Calculated properties

sodium magnesium phosphide NaMgP (P63mc), +2.25% biaxial strain in the (0001) plane, other dimensions held by DFT (PBEsol) => energy relative to the unstrained structure 9.415 meV/atom, ⟨σ∥⟩ (tension positive) 2.534 GPa
NiCoPt2 (Cmmm), +1% biaxial strain in the (010) plane by EAM (force field) => energy relative to the unstrained structure 1.079 meV/atom, ⟨σ∥⟩ (tension positive) 1.360 GPa
BN (P63/mmc), +2.4% biaxial strain in the (0001) plane by optB88-vdW => energy relative to the unstrained structure 32.40 meV/atom, ⟨σ∥⟩ (tension positive) 22.93 GPa
N4Si2Zr (Pm), -3.6% uniaxial strain along [010] by PET-OMat-S (machine-learned potential) => energy relative to the unstrained structure 17.60 meV/atom, tension-positive uniaxial stress -12.75 GPa
tetragonal BaO3Ti, -3% uniaxial strain along [001], other dimensions held by rigid-ion Morse (force field) (remark: doubtful) => energy relative to the unstrained structure 8.989 meV/atom, tension-positive uniaxial stress -7.888 GPa
MgSn2O5 (Cmcm), +1% uniaxial strain along [010] by rigid-ion Morse (force field) => energy relative to the unstrained structure 0.803 meV/atom, tension-positive uniaxial stress 1.984 GPa
Ni2Cu5 intermetallic (R-3m), +2.4% biaxial strain in the (0001) plane, other dimensions held by MEAM (force field) => energy relative to the unstrained structure 14.02 meV/atom, ⟨σ∥⟩ (tension positive) 7.554 GPa
AsBrCuGa (I212121), -1.5% uniaxial strain along [100] by PW91 => energy relative to the unstrained structure 1.009 meV/atom, tension-positive uniaxial stress -0.477 GPa
Ge4O12TiZr (C2), +2.4% shear strain between [001] and [010] by rigid-ion Morse (force field) => energy relative to the unstrained structure 1.479 meV/atom, σ_shear 1.453 GPa
Ga6AlN7 (C2/m), +1% biaxial strain in the (100) plane by SevenNet-l3i5 (machine-learned potential) => energy relative to the unstrained structure 1.332 meV/atom, ⟨σ∥⟩ (tension positive) 2.159 GPa
magnesium indium gallium oxide Mg3InGaO6 (R3m), -3% uniaxial strain along [0001] by MACE-MPA-0 (machine-learned potential) => energy relative to the unstrained structure 5.448 meV/atom, tension-positive uniaxial stress -4.637 GPa
4H-CSi (P63mc), +1% biaxial strain in the (10-10) plane by GFN1-xTB (tight binding) => energy relative to the unstrained structure 3.158 meV/atom, ⟨σ∥⟩ (tension positive) 4.426 GPa
scandium indium aluminum nitride ScInAlN3 (C2/m), -1.2% biaxial strain in the (100) plane by DFT-LDA => energy relative to the unstrained structure 3.883 meV/atom, ⟨σ∥⟩ (tension positive) -4.855 GPa
strontium hafnium titanium oxide Sr2HfTiO6 (Amm2), -1% biaxial strain in the (001) plane by DFT (PBE) => energy relative to the unstrained structure 2.796 meV/atom, ⟨σ∥⟩ (tension positive) -3.165 GPa
TiVSi4 (Amm2), +2.4% biaxial strain in the (010) plane, other dimensions held by SevenNet-l3i5 (machine-learned potential) => energy relative to the unstrained structure 15.26 meV/atom, ⟨σ∥⟩ (tension positive) 7.160 GPa
orthorhombic NiGe (Pnma), +0.75% biaxial strain in the (001) plane by PET-OMAD-S (machine-learned potential) => energy relative to the unstrained structure 0.988 meV/atom, ⟨σ∥⟩ (tension positive) 1.590 GPa
Zn2ZrTiO6 (C2/m), +2% biaxial strain in the (001) plane, other dimensions held by PET-OMat-S (machine-learned potential) => energy relative to the unstrained structure 9.995 meV/atom, ⟨σ∥⟩ (tension positive) 6.059 GPa
cesium tin lead chloride Cs2SnPbCl6 (P4/mmm), +2% biaxial strain in the (001) plane by PET-MAD-S 1.6+D3(BJ) (machine-learned potential) => energy relative to the unstrained structure 4.963 meV/atom, ⟨σ∥⟩ (tension positive) 1.080 GPa
Al2AsSb (P3m1), -1% uniaxial strain along [0001] by DFT (PBE) => energy relative to the unstrained structure 0.913 meV/atom, tension-positive uniaxial stress -1.102 GPa
thorium cerium oxide Th2CeO6 (Immm), -1.6% uniaxial strain along [001] by MACE-MPA-0 (machine-learned potential) => energy relative to the unstrained structure 2.244 meV/atom, tension-positive uniaxial stress -3.143 GPa
Ag4CuAl5 intermetallic (P-6m2), -2.25% uniaxial strain along [0001] by PET-MAD-S 1.6 (machine-learned potential) => energy relative to the unstrained structure 2.931 meV/atom, tension-positive uniaxial stress -2.610 GPa
W3GeSi5 (Cm), +1.2% biaxial strain in the (001) plane by PET-OMAD-S (machine-learned potential) => energy relative to the unstrained structure 5.388 meV/atom, ⟨σ∥⟩ (tension positive) 5.263 GPa
CrI2 (P21), -1% uniaxial strain along [100] by SevenNet-l3i5+D3(BJ) (machine-learned potential) => energy relative to the unstrained structure 0.351 meV/atom, tension-positive uniaxial stress -0.383 GPa
rubidium carbide RbC8 (P6/mmm), -1% biaxial strain in the (0001) plane by DFT (PBE) (remark: doubtful) => energy relative to the unstrained structure 5.557 meV/atom